Simulation summary

orthorhombic WYB4 in Pbam, element: B
functional: r²SCAN
average B 1s screening shift: 0.03 eV